DFT results

interstitial hydrogen in amorphous indium tin oxide (In:Sn = 5:1), 155-atom sample no. 5 | HSE06 hybrid DFT (remark: a learned potential made the glass; the activation energy is too high, to judge by measurements on In-Ga-Zn oxides) | effective long-range hopping barrier with the deepest site as energy zero, charge +1 1.41 eV